{"formula": "CsYMgSe3", "sg": "Cmcm, orthorhombic", "xc": "r²SCAN + SOC", "energy separation of the spin-split valence bands [meV]": 0.00, "valence-band spin-splitting constant [eV Å]": 0.00, "energy separation of the spin-split conduction bands [meV]": 0.00, "CB spin-splitting coefficient α [eV Å]": 0.00}